At the HSE12 level, a Sc2BiO2(101) slab [I4/mmm] (10.5-Å-thick slab) (remark: doubtful) shows a work function φ of 2.56 eV.
According to GGA-PBEsol, InAl5Sb6 [Pm] has a mean atomic volume of 30.1 Å3/atom.
According to WC, the neutral barium vacancy (9-fold site) in Ba3LaFe2O9 [P-3m1] (30-atom simulation cell) has an electronic DOS in a window of about ±0.4 eV centered on the Fermi energy of 0.264 states/eV per atom, a spin polarization near E_F of -42.28 %, a total spin magnetic moment of the cell of 12 μ_B and a largest on-site spin moment of 2.326 μ_B.
At the r²SCAN level, a Fe3N2(001) slab [Pnma] (11.0-Å-thick slab) shows a nearest-neighbor distance averaged over all atoms of 1.978 Å, a separation of the film's two opposite outermost atomic planes of 9.811 Å and a min. internuclear distance of 1.865 Å.
According to r2SCAN+D4, a Li2Ba2PSb(11-20) slab [P-6m2] (7.0-Å-thick slab) (remark: doubtful: it includes the strain energy of another functional's geometry) has a γ_surf of 0.76 J m-2.
At the HSE level, La6Al7 [R-3m] shows a theoretical electronic band gap of 0.00 eV.
At the HSE level, a substitutional bromine impurity at the oxygen site (4-fold site) in BaSiP2O8 [C2/m] (1 in every 24 substituted) (remark: doubtful: two programs disagree under PBEsol) shows a substitution energy of 5.27 eV.
According to HSE, ScCoGe [P-62m] has a theoretical electronic band gap of 0.00 eV.
According to PBEsol+DMFT, the (010) surface of HfCoSi3 [Cmmm] (10.2 Å film) has a theoretical electronic band gap of 0.00 eV.
At the rVV10 level, a substitutional tellurium impurity at the sulfur site in TaSn3SSe7 [P3m1] (1 in every 4 substituted) shows an electronic DOS in a window of about ±0.4 eV centered on the Fermi energy of 0.261 states/eV per atom.
At the WC level, a Cs2SiH2F4(010) slab [C2/m] (11.8-Å-thick slab) shows an ionisation energy of 5.42 eV.
According to HSE, a slab cut parallel to the (0001) plane of Hf2Se (approx. thickness 12 Å, Ti instead of the outermost Hf) has an electronic DOS in a window of about ±0.2 eV centered on the Fermi energy of 0.409 states/eV per atom, a spin polarization near E_F of -8.33 % and a largest on-site spin moment of 1.780 μ_B.
According to HSE, MgGa2Te4 [C2] has a mean atomic volume of 32.6 Å3/atom.
At the GGA-PBEsol level, the (001) surface of KTcO3 [P21/m] (19.6 Å film) shows a γ_surf of 0.13 J m-2.
At the WC level, Sr3PbO4 [Pm-3m] shows a CBM effective mass of 0.32 mₑ.
According to PET-OMat-S (machine-learned potential), a neutral indium interstitial in Y6PdIn2 [P-62m] (27-atom supercell, referenced to the pure elements) has a ΔE_f of 0.63 eV.